* rhombohedral AlLaO3 (space group R-3c), Cu at an interstitial site: r2SCAN shortest Cu–O separation, defect charge +3 1.82 Å, shortest Cu–O separation, defect charge +2 1.89 Å, shortest Cu–O separation, defect charge +1 1.93 Å, shortest Cu–O separation, defect charge 0 2.02 Å
* h-BN (space group P63/mmc), Si on B's site next to a vacancy of N, at the measured lattice, charge +2, atom: B with 2 N at 1.39 to 1.40 Å, 1.5 Å from the defect: HSE06 ΔSCF on r2SCAN geometries (remark: such values missed their lab check, which had only other elements) B 1s core-level shift relative to the perfect crystal 2.69 eV
* aqueous-phase scission of the silicon–oxygen bond in Si(OH)2F-OSi(OH)3 (a molecular model for SiO2) by HF, microsolvated by 4 extra waters, 1 mol/L etchant, associative route: ωB97M-V/C-PCM//B3LYP-D4 (remark: this method missed its lab check) Gibbs free energy of association of the separated reactants into the reactant complex at 25 °C 11.8 kJ mol⁻¹, free energy of the Si–F bond-forming transition state TS1 relative to the isolated reactants at 25 °C 50.3 kJ mol⁻¹, ΔG for forming the first intermediate, an adduct, from the separate reactants at 25 °C 30.5 kJ mol⁻¹, ΔG of TS2 vs. separated reactants (H transfer, 25 °C) 41.3 kJ mol⁻¹, Gibbs energy ΔG of the 2nd intermediate (addition complex) relative to the infinitely separated reactants at 25 °C 32.9 kJ mol⁻¹, G(TS3, Si-O breaking) − ΣG(isolated reactants) at 25 °C 36.0 kJ mol⁻¹
* wz-ZnS with a cation-site Cd concentration of 8.33%, zero stress, one Zn44Cd4S48 special quasirandom structure (SQS), single-domain: r2SCAN+rVV10 (remark: not checked against measurements) stress-form piezoelectric constant (e33) 0.24 C/m², stress-form piezoelectric constant (e31) -0.18 C/m², stress-form piezoelectric constant (e15) -0.14 C/m², effective piezoelectric stress coefficient e31,f of a clamped film -0.26 C/m²
* substitutional In on an Hf site near the amorphous HfO2/amorphous In3GaZn2O8 interface, in a-HfO2 at 1.2 Å from interface 2, site with 6 bonds to O, EF set at the a-In3GaZn2O8 valence-band edge, against tetragonal In and hcp Hf phases: HSE06 (remark: one site in one model; a hybrid's energy for a metal is a doubtful reference; not checked against measurements) formation energy of the +1 charge state 6.35 eV, formation energy of the 0 charge state 7.92 eV, formation energy of the -1 charge state 8.91 eV
* sinoite (Si2N2O), Ni incorporated on the Si sublattice, charge 0, spin 2, about C1 symmetry, nucleus: Si with 1 O at 1.61 Å and 3 N at 1.71 to 1.76 Å, 3.1 Å from the atom with the most spin: HSE06 (remark: the isotropic part lacks core polarization) isotropic HFCC of ²⁹Si 7.14 MHz, b(²⁹Si) (A∥ = a + 2b) -0.29 MHz
* CrSi2 (space group P6222), C40-type, [10-10] tensile loading, transverse and shear stresses relaxed: r2SCAN bond distance r_Cr–Si (bond with the largest elongation, ε_tensile = 12.5%) 2.927 Å, bond distance r_Cr–Si (bond with the largest elongation, ε_tensile = 15%) 3.019 Å, bond distance r_Cr–Si (bond with the largest elongation, ε_tensile = 16.2%) 3.066 Å, bond distance r_Cr–Si (bond with the largest elongation, ε_tensile = 17.5%) 3.115 Å
* distorted form of the adsorbate-free c-TaN(100) surface, C atom (bonded to 3 C) of intact adsorbed Ru(EtCp)2, coverage 0.65 × 10¹⁴ cm⁻²: RPBE ΔSCF on r2SCAN+rVV10 geometries (remark: its lab check passed, but had no case like this; the thin slab distorts; the surface is metastable, as it has a lower form; a lower magnetic state wasn't used; partly dissociated, with a bond stretched by over 18%; the slab is probably too thin, so it may be 0.4 eV off; a bond of the surface opens) EB(C 1s) (EF = 0, calibrated to one experimental line) 284.13 eV
* Cl atom replacing Si at the coincident-lattice interface between tetragonal MoSi2(110) and the (001) face of TiN, solute coverage 1 atom per 1.06 nm², 6:12 coincidence cell, 1.7° rotation, TiN strained 2.7% and -3.8%: r2SCAN (remark: this method missed its lab check; an idealized interface, with no sites tried inside the TiN) ΔW_sep per solute atom (Rice-Wang), solute on the TiN fracture surface, negative for embrittlement -2.60 eV, change in Griffith work of interfacial separation due to the solute, per unit area, solute on the TiN free surface after cleavage -0.39 J m⁻²
* GaN, pair made of Mn incorporated on the Ga sublattice and Al incorporated on the Ga sublattice, charge -1, spin 5/2, about C1 symmetry, nucleus: Ga with 4 N at 1.90 to 1.96 Å, 3.2 Å from the atom with the most spin, mean of 2 alike: r2SCAN on HSE06 geometries (remark: the isotropic part lacks core polarization; in a test radical the isotropic part was over 25% off the all-electron value) gallium-69 contact hyperfine constant 10.5 MHz, ⁶⁹Ga anisotropic hyperfine parameter b (A∥ = a + 2b) 0.54 MHz
* bare β-Ga2O3(010), ordered monolayer of the thiol C12H26S (R-SH → RS* + H*, R = dodecyl, H* on a surface anion), 4.37 molecules per nm², 3 per cell: BEEF-vdW on rev-vdW-DF2 geometries (remark: not checked against measurements; the uncoated surface has a lower, rebuilt form; includes a rearrangement of the surface) average reaction energy per adsorbate (uncoated surface and gas as reference, negative = favourable) -2.40 eV
* surface reaction SiH3N(CH3)2(ad) → SiH2N(CH3)2(ad) + H(ad) on the Si termination of tetragonal WSi2(112) in the presence of preadsorbed Si (14.5 atoms per nm²), 1.24 nm² surface supercell: harmonic transition-state theory on r2SCAN+rVV10//rev-vdW-DF2 (remark: the same calculation in rev-vdW-DF2 missed its lab check on clean surfaces' barriers; the search may have missed a lower arrangement of the layer; may be too fast, as any rise to the separated fragments isn't counted) lg(k_fwd/s⁻¹) at 200 °C 4.9, lg(k_fwd/s⁻¹) at 300 °C 6.3, lg(k_fwd/s⁻¹) at 400 °C 7.2, log10 of the probability of reaction per surface impingement from the gas at 300 °C -1.4
* WC (space group P-6m2), WC-type, [2-1-10] tension under a constant hydrostatic pressure of 8 GPa, other stress components relaxed, stress and strain relative to the hydrostatic state: RPBE Cauchy stress at 1% tensile strain 6.01 GPa, Cauchy stress at 2.5% tensile strain 14.3 GPa, Cauchy stress at 5% tensile strain 26.4 GPa, Cauchy stress at 7.5% tensile strain 36.8 GPa, Cauchy stress at 10% tensile strain 45.5 GPa, Cauchy stress at 12.5% tensile strain 52.2 GPa
* O-deficient site (V_O) with added N close to the a-Al2O3/a-In3GaZn2O8 interface, 0.4 Å from interface 2 on the amorphous Al2O3 side: HISS (remark: one site in one model; a metastable level in HSE06; the defect moves or rebonds away from this site; includes a wider rearrangement of the stack; the same calculation in HSE06 missed its lab check) (+4/+3) charge transition level above the VBM of amorphous In3GaZn2O8 2.22 eV, (+3/+2) charge transition level above the VBM of amorphous In3GaZn2O8 1.39 eV
* BPSG (Si28B6P4O75 model, Si:B:P = 14:3:2), reaction Si-O + HBr → Si-Br + H-O of one molecule with one Si-O bond, local geometry of one site picked for a low-energy final state: 1.6 Å bond from the attacked Si (4 O ligands) to the leaving O (bound to 1 B and 1 Si, 140° apart): r2SCAN+rVV10 (remark: barely checked against measurements; the glass is a bond-switching model; probably about 0.2 eV too low, to judge by coupled cluster on molecules) relative TS energy ΔETS (w.r.t. the gas-phase reactant and guest-free glass) 1.49 eV, activation energy relative to the molecule's lowest-energy state next to the bond 1.79 eV
* slab model of the monoclinic Hf0.5Zr0.5O2 (100) surface (P21/c, free-standing, 6 cation layers), Hf and Zr alternating plane by plane, 1 surface O swapped for 2 F apiece on each side of a cell of area 27 Å²: r2SCAN+rVV10 (remark: not checked against measurements) effective coordination number in cation layer 1 from the surface, averaged over both faces 5.5, effective coordination number in cation layer 2 from the surface, averaged over both faces 6.7, effective coordination number in cation layer 3 from the surface, averaged over both faces 6.8